DFT results

We ran DFT (r2SCAN) on the point defect Mn_Cr in La₂CrAl₃ (space group P6₃/mmc, No. 194) (1 out of 6) and found that its substitution energy is -0.39 eV. When the point defect Cu_Zn (3-fold site) in Ca₃RhZn₃ (space group P-1, No. 2) (1 out of 12) is calculated with r2SCAN+SOC (remark: doubtful: it includes the strain energy of another functional's geometry), the substitution energy is 0.74 eV. We ran hybrid DFT (HSE06) on the point defect Sn_Al in GaAl₂C (space group P6₃/mmc, No. 194) (1 out of 36) (remark: doubtful) and found that its substitution energy is 1.91 eV. We ran r2SCAN+rVV10 on Al substituting for B in Sc2Rh4Pt2B (space group I4/mmm) (1 in 4) and found that its substitution energy is 2.27 eV. We ran r2SCAN+rVV10 on Br substituting for Te in TaSiTe (space group P4/nmm) (1 in 8) and found that its substitution energy is 0.13 eV. We ran MACE-MPA-0 (machine-learned potential) on the point defect S_N (next to 1 Hf and 5 Ti) in ordered Hf₀.₅Ti₂.₅N₂ (space group P-1, No. 2) (1 out of 12) and found that its substitution energy is 2.31 eV. We ran PET-OMAD-S (machine-learned potential) on Ga substituting for Zn in La3ZnO6 (space group Cmc21) (1 in 4) and found that its substitution energy is -3.76 eV. We ran vdW-DF-cx on the point defect Si_Se in stannite Cu₂ZnSnSe₄ (1 out of 16) (remark: doubtful: it includes the strain energy of another functional's geometry) and found that its substitution energy is 2.08 eV. When Rh substituting for Ir in LaIr2CoAl4 (space group R-3m) (1 in 8) is calculated with DFT (r2SCAN), the substitution energy is 0.02 eV. We ran PBEsol+D3(BJ) on the point defect Sb_Te in Te (space group Pm-3m, No. 221) (1 out of 64) (remark: doubtful: it includes the strain energy of another functional's geometry) and found that its substitution energy is -0.05 eV. When the point defect C_O (next to 1 Cu) in Sr₂CuO₃ (space group Immm, No. 71) (1 out of 15) is calculated with hybrid DFT (HSE06) (remark: doubtful: it includes the strain energy of another functional's geometry), the substitution energy is 7.93 eV. We ran DFT (r2SCAN) on the point defect Cd_Si in zircon (ZrSiO₄) (1 out of 6) and found that its substitution energy is 11.51 eV.